First-principles data

At the AM05 level, the neutral point defect V_Te (next to 1 Cd and 3 Zn) in Mg2CdZnTe4 [#160] (32-atom cell, from the pure elements) (remark: doubtful: it includes the strain energy of another functional's geometry) shows a ΔEf of 2.71 eV.

According to r2SCAN meta-GGA, the neutral point defect Pd_Hf (15-fold site) in Hf2TiPd4As4 [#1] (33-atom cell, from the pure elements) has a ΔEf of 2.45 eV.

At the HSE06 hybrid DFT level, the neutral point defect H_i in ordered Ge0.375Si0.625 [#115] (32-atom cell, Ge-rich) (remark: doubtful: it includes the strain energy of another functional's geometry) shows a ΔEf of 1.91 eV.

According to HSE06 hybrid DFT, the neutral point defect V_Cu in ordered Mg0.25Zn0.75Cu [#123] (32-atom cell, from the pure elements) (remark: doubtful: it includes the strain energy of another functional's geometry) has a ΔEf of 0.42 eV.

According to SG4, a neutral W vacancy (site 3 of 7) in Ta4NbW11 [P-4m2] (32-atom cell, from the pure elements) (remark: doubtful: it includes the strain energy of another functional's geometry) has a ΔEf of 5.15 eV.

According to PET-OMat-S (machine-learned potential), the neutral point defect Co_B (site 2 of 2) in MgScCo4B4 [#123] (40-atom cell, from the pure elements) has a ΔEf of 2.14 eV.

According to PET-MAD-S 1.6 (machine-learned potential), the neutral point defect V_Te in ZrTiSe3Te [#156] (54-atom cell, from the pure elements) (remark: doubtful: it includes the strain energy of another functional's geometry) has a ΔEf of 1.20 eV.

According to optPBE-vdW, the neutral point defect v_Se (site 1 of 3) in W3VS5Se3 [#6] (24-atom cell, from the pure elements) (remark: doubtful: it includes the strain energy of another functional's geometry) has a ΔEf of 2.60 eV.